Task: estimate the DFT-HSE06 result for ordered Ba0.25Sr0.25Ca0.5O (space group #65).
Answer: E_form -2.70 eV per atom

Q: What does PET-MAD-S 1.6 (machine-learned potential) give for HgZn2SeTe2 (space group #156)?
A: The bulk elastic modulus is 46 GPa.